Calculated properties

PBE+D3(BJ) gives a 2D sheet of Sn2HfS4Se2 (space group Cm, No. 8) (2 layers) a mean distance to the closest neighbouring atom of 2.594 Å, an out-of-plane distance between the outermost atoms of 9.136 Å and a mean spacing of neighbouring layers of 5.964 Å.
DFT-PBE gives a (001) film of LaC2 (about 13 Å thick, with Ge for the outermost C) a mean distance to the closest neighbouring atom of 1.927 Å, an out-of-plane distance between the outermost atoms of 12.75 Å and a distance from a substituted site to the nearest host atom in the film of 1.905 Å.
DFT-PBEsol gives a (100) slab of Ni-Cu compound NiCu5 (space group C2/m, No. 12) (12.2 Å film) a mean distance to the closest neighbouring atom of 2.480 Å, a slab thickness d between the centres of the outermost atoms of 10.16 Å and a separation of the closest pair of atoms of 2.467 Å.
DFT-PBE gives In3PSb2(100) (space group I-4m2, No. 119) (6.8 Å film) a mean distance to the closest neighbouring atom of 2.728 Å, a slab thickness d between the centres of the outermost atoms of 5.260 Å and a separation of the closest pair of atoms of 2.580 Å.